WMoO6 [P21/m] / r2SCAN+rVV10 / formation energy per atom: -2.16 eV atom⁻¹
GeInGa3Te7 [P3m1] / r2SCAN+rVV10 / formation energy per atom: -0.22 eV atom⁻¹